{"compound": "trigonal CoTa2O6", "space_group": "P321", "method": "r2SCAN+U", "distance between the nearest tantalum and oxygen atoms [Å]": 1.90, "distance between the nearest cobalt and oxygen atoms [Å]": 2.07}
{"compound": "Mg3Rh2AuIn3", "space_group": "P-62m", "method": "r²SCAN", "Im ε_inter at ħω = 0.5 eV": 86, "Im ε_inter at ħω = 0.75 eV": 49, "Im ε_inter at ħω = 1 eV": 29, "Im ε_inter at ħω = 1.25 eV": 20, "Im ε_inter at ħω = 1.5 eV": 15, "Im ε_inter at ħω = 2 eV": 16}
{"compound": "monoclinic Ba4PtAg2", "space_group": "C2/m", "method": "r²SCAN", "Drude plasma frequency [eV]": 2.30, "root-mean-square Fermi velocity [×10⁵ m/s]": 3.74, "resistivity–mean free path product (ρλ) [×10⁻¹⁶ Ω m²]": 37.8, "plasma frequency along the direction where it is lowest [eV]": 1.93, "largest principal plasma frequency [eV]": 2.59, "ρ × λ (best axis) [×10⁻¹⁶ Ω m²]": 30.3}
{"compound": "RbKAs2O6", "space_group": "C2/c", "method": "r²SCAN", "me* (DOS) [mₑ]": 0.57, "CB effective density of states at room temperature [cm^-3]": 1.1e+19, "E_CB2 − E_CB1 [eV]": 0.96, "hole eff. mass [mₑ]": 9.0, "DOS effective mass m*_DOS (holes) [mₑ]": 9.5, "valence band effective density of states Nv at room temperature [cm^-3]": 7.4e+20}
{"compound": "Rh2MnIn", "space_group": "Fm-3m", "method": "r²SCAN", "net magnetization [Bohr magnetons per atom]": 0.00}
{"compound": "orthorhombic VMoP2", "space_group": "Pmc21", "method": "r²SCAN", "worst-axis ρ0λ [×10⁻¹⁶ Ω m²]": 45.1}
{"compound": "monoclinic C14H12O2Se", "space_group": "C2/c", "method": "r2SCAN+rVV10 shifted to the HSE06 gap", "real part of the refractive index for E ∥ b at 589 nm": 1.74, "589 nm refractive index along an indicatrix axis inclined at 29° to a": 1.86, "refractive index at 33° from [001] at a wavelength of 589 nm": 2.00}
{"compound": "cubic VCoIrAl", "space_group": "F-43m", "method": "r²SCAN", "elastic stiffness C11 [GPa]": 307, "elastic stiffness C12 [GPa]": 187, "elastic stiffness C44 [GPa]": 151}